Calculated properties

At the DFT-r2SCAN level, ZrIr4Zn2Sn [P4/mmm] shows a ρλ along the worst axis of 28.7 ×10⁻¹⁶ Ω m².

At the DFT-r2SCAN level, Y2CH2 [P-3m1] shows a ρλ along the worst axis of 161 ×10⁻¹⁶ Ω m².

At the DFT-r2SCAN level, Ca₂Rh₄PdSb₃ [#115] shows a ρλ along the worst axis of 25.8 ×10⁻¹⁶ Ω m².

At the DFT-r2SCAN level, Zr₇Ni₃ [#186] shows a ρλ along the worst axis of 30.6 ×10⁻¹⁶ Ω m².